First-principles data

## monoclinic HfO2 (P21/c), Lu on Hf's site next to Y on Hf's site, charge -1, spin 1/2, about C1 symmetry, nucleus: O with 1 Hf at 2.10 Å, 1 Lu at 2.24 Å and 1 Y at 2.34 Å, with the most spin
DD-PBE0 on HSE06 geometries results
remark: this charge is never the stable one
¹⁷O isotropic hyperfine coupling constant: -39.9 MHz
axial component of the ¹⁷O hyperfine tensor, (A∥ − A_iso)/2: -120 MHz
¹⁷O C_Q: -14.8 MHz
integrated spin magnetization in the atom's Voronoi volume: 0.814 electrons

## monoclinic zirconium(IV) oxide (P21/c, No. 14), Hf–C defect pair (Hf_{Zr}–C_{O}), charge -1, spin 1/2, on the O site with 4 Zr at a mean 2.21 Å, about C1 symmetry, nucleus: O with 1 Hf at 2.15 Å and 3 Zr at 2.19 to 2.26 Å, 2.69 Å from the atom with the most spin
PBEsol on HSE06 geometries results
remark: this charge is never the stable one
¹⁷O isotropic hyperfine coupling constant: -6.97 MHz
axial component of the ¹⁷O hyperfine tensor, (A∥ − A_iso)/2: -5.85 MHz
¹⁷O C_Q: -0.64 MHz
integrated spin magnetization in the atom's Voronoi volume: 0.039 electrons

## α-Al2O3 (R-3c), C on Al's site next to Y on Al's site, charge 0, spin 1/2, about C1 symmetry, nucleus: O with 4 Al at 1.85 to 1.98 Å, 2.5 Å from the atom with the most spin
r²SCAN on HSE06 geometries results
remark: in a test radical the isotropic part was over 25% off the all-electron value
¹⁷O isotropic hyperfine coupling constant: -13.2 MHz
axial component of the ¹⁷O hyperfine tensor, (A∥ − A_iso)/2: -4.25 MHz

## HfZrO4 (hafnium zirconate) (Pc, No. 7), Y–Sr defect pair (Y_{Hf}–Sr_{Hf}), polar orthorhombic phase, Hf and Zr in alternate (001) planes, charge 0, spin 1/2, about C1 symmetry, nucleus: O with 2 Zr at 2.07 to 2.26 Å, 1 Hf at 2.15 Å and 1 O at 2.30 Å, 2.3 Å from the atom with the most spin
PBEsol on HSE06 geometries results
remark: a lower, rearranged state exists
¹⁷O isotropic hyperfine coupling constant: -28.4 MHz
axial component of the ¹⁷O hyperfine tensor, (A∥ − A_iso)/2: -44.5 MHz
¹⁷O C_Q: -3.98 MHz
integrated spin magnetization in the atom's Voronoi volume: 0.286 electrons

## cubic Y2O3 (Ia-3), interstitial H next to interstitial H, charge +1, spin 1/2, about C1 symmetry, nucleus: O with 4 Y at 2.26 to 2.33 Å and 1 H at 2.33 Å, 2.33 Å from the atom with the most spin
r²SCAN on HSE06 geometries results
remark: this charge is never the stable one; in a test radical the isotropic part was over 25% off the all-electron value
¹⁷O isotropic hyperfine coupling constant: -28.9 MHz
axial component of the ¹⁷O hyperfine tensor, (A∥ − A_iso)/2: -17.4 MHz